Simulation summary

SiC in P63mc, cleavage through a sheet of interstitial H in the (0001) plane, 4H polytype, 6.1 H per nm² or 1 per 2 primitive cells of the plane, neutral cell, cut between atomic planes 1.89 Å apart, with Si outermost on one side and C on the other, with H on the relaxed surface after cleaving
functional: DFT-r2SCAN
remark: may depend on the slab's thickness
work function (of the face with H, on the side cut with C outermost): 3.8 eV

molybdenum in Im-3m, no. 229, (100) cleavage through a layer of substitutional La on Mo sites, La coverage 2.52 atoms nm⁻² or 1 per 4 primitive 1×1 cells, no net cell charge, cleavage through a 1.58 Å interlayer gap, La on the relaxed free surface after separation
functional: DFT-r2SCAN
remark: r2SCAN probably overstates the clean faces' magnetism
work function (of the face with La): 3.0 eV

molybdenum disilicide, (3 3 -2)-oriented surface, C11b-type, unreconstructed (110)-vicinal step, edge termination ranked 3rd in PBEsol energy at mid-range chemical potentials (halfway between the pure-element limits), lowest-coordinated site Mo with CN = 5, −1 Si per step period vs. crystal plus terraces
functional: LDA on rescaled PBEsol geometries
remark: not checked against measurements
work function: 4.1 eV

Rh in Fm-3m, (7 7 -1) surface, unreconstructed, vicinal to (110)
functional: r2SCAN+rVV10 on rescaled PBEsol geometries
remark: not checked against measurements; run without spin, though a magnetic state lies lower
work function: 4.7 eV

ruthenium metal in P63/mmc, no. 194, (0001) cleavage through a layer of substitutional Cd on Ru sites, Cd coverage 3.95 atoms nm⁻² or 1 per 4 primitive 1×1 cells, no net cell charge, cleavage through a 2.13 Å interlayer gap, Cd on the relaxed free surface after separation
functional: DFT-r2SCAN
remark: r2SCAN probably overstates the clean faces' magnetism
work function (of the face with Cd): 4.7 eV